Calculated properties

Within r²SCAN+D4, C5H3NCl4 (space group P1) is found to have a ΔE_f of -0.07 eV per atom.
SnNbHfB (space group P63mc) was studied in GGA-PBE, where its ΔE_f equals -0.53 eV per atom.